{"compound": "HF-dosed hydroxylated m-HfO₂(001), 7.6 bridging OH/nm² before dosing and 3.8 HF/nm² adsorbed", "system": "removal of one surface atom as H2O(g), periodic surface cell, 1.05 nm² in area", "method": "HSE06//r2SCAN+rVV10", "remark": "not checked against measurements; an upper bound", "removal energy (at the easiest site found, with any ligands taken from the surface) [eV]": 1.17}
{"compound": "H-passivated Si(111) slab, one H per top Si atom, with 5.2 H per square nanometre adsorbed on it", "system": "removal of one surface atom as SiH3(g), periodic surface cell, 1.15 nm² in area", "method": "RPBE//r2SCAN+rVV10", "remark": "not checked against measurements; a rebuilt layer, which a real surface needn't reach; an upper bound", "removal energy (at the easiest site found, with any ligands taken from the surface) [eV]": 2.63}
{"compound": "2×1-reconstructed Si₀.₅Ge₀.₅(100) surface, one H on each dimer atom, after it has adsorbed 3.3 HF per nm²", "system": "removal of one surface atom as SiF4(g), periodic surface cell, 1.23 nm² in area", "method": "RPBE//r2SCAN+rVV10", "remark": "not checked against measurements; a rebuilt layer, which a real surface needn't reach; an upper bound; one random arrangement of the alloy", "removal energy (at the easiest site found, with any ligands taken from the surface) [eV]": 0.82}
{"compound": "I-covered Cu(100) at a coverage of 7.9 I atoms/nm², starting from the clean surface", "system": "removal of one surface atom as CuI2(g), periodic surface cell, 1.01 nm² in area", "method": "r2SCAN+rVV10", "remark": "not checked against measurements; a rebuilt layer, which a real surface needn't reach; an upper bound", "removal energy (at the easiest site found, with any ligands taken from the surface) [eV]": 2.91}
{"compound": "Br adsorbed on clean RuAl(110), coverage 12.0 nm⁻²", "system": "removal of one surface atom as AlBr3(g), periodic surface cell, 1.00 nm² in area", "method": "rev-vdW-DF2//r2SCAN+rVV10", "remark": "not checked against measurements; a rebuilt layer, which a real surface needn't reach; an upper bound; r2SCAN+rVV10's magnetism here may be an artefact", "removal energy (at the easiest site found, with any ligands taken from the surface) [eV]": 0.87}
{"compound": "H-covered Al(110) at a coverage of 8.9 H atoms/nm², starting from the clean surface", "system": "removal of one surface atom as AlH(g), periodic surface cell, 0.90 nm² in area", "method": "r2SCAN+rVV10", "remark": "not checked against measurements; a rebuilt layer, which a real surface needn't reach; an upper bound", "removal energy (at the easiest site found, with any ligands taken from the surface) [eV]": 3.20}
{"compound": "Cl adsorbed on clean GaAs(110), coverage 4.4 nm⁻²", "system": "removal of one surface atom as AsCl3(g), periodic surface cell, 1.35 nm² in area", "method": "rev-vdW-DF2//r2SCAN+rVV10", "remark": "not checked against measurements; a rebuilt layer, which a real surface needn't reach; an upper bound", "removal energy (at the easiest site found, with any ligands taken from the surface) [eV]": 4.82}
{"compound": "initially bare amorphous InGaZnO4, after adsorbing 6.0 HCl per nm²", "system": "removal of one surface atom as InCl3(g), 1.16 nm² cell", "method": "rev-vdW-DF2//r2SCAN+rVV10", "remark": "not checked against measurements; a rebuilt layer, which a real surface needn't reach; an upper bound; one patch of a glass that a learned potential made", "removal energy (at the easiest site found, with any ligands taken from the surface) [eV]": 3.14}
{"compound": "initially bare anatase TiO2(101), after adsorbing 5.2 HF per nm²", "system": "removal of one surface atom as H2O(g), 1.16 nm² cell", "method": "rev-vdW-DF2//r2SCAN+rVV10", "remark": "not checked against measurements; an upper bound", "removal energy (at the easiest site found, with any ligands taken from the surface) [eV]": 1.24}
{"compound": "initially bare AlN(101̄0) with 3.2 N per nm² removed and 3 F put in place of each", "system": "removal of one surface atom as AlF3(g), periodic surface cell, 0.93 nm² in area", "method": "r2SCAN+rVV10", "remark": "not checked against measurements; an upper bound", "removal energy (at the easiest site found, with any ligands taken from the surface) [eV]": 6.71}
{"compound": "Br-covered Ru(0001) at a coverage of 11.9 Br atoms/nm², starting from the clean surface", "system": "removal of one surface atom as RuBr3(g), periodic surface cell, 0.76 nm² in area", "method": "r2SCAN+rVV10", "remark": "not checked against measurements; a rebuilt layer, which a real surface needn't reach; an upper bound", "removal energy (at the easiest site found, with any ligands taken from the surface) [eV]": 2.26}
{"compound": "initially bare Ge(100), with buckled dimers (p(2×2)), after adsorbing 6.3 O per nm²", "system": "removal of one surface atom as GeO(g), 1.28 nm² cell", "method": "r2SCAN+rVV10", "remark": "not checked against measurements; a rebuilt layer, which a real surface needn't reach; an upper bound", "removal energy (at the easiest site found, with any ligands taken from the surface) [eV]": 3.20}
{"compound": "rearranged NH₂- and NH-terminated amorphous Si₃N₄ surface at an adsorbed HF coverage of 6.9 nm⁻²", "system": "removal of one surface atom as SiF4(g), periodic surface cell, 1.16 nm² in area", "method": "r2SCAN+rVV10", "remark": "not checked against measurements; a rebuilt layer, which a real surface needn't reach; an upper bound; one patch of a glass that a learned potential made", "removal energy (at the easiest site found, with any ligands taken from the surface) [eV]": 4.46}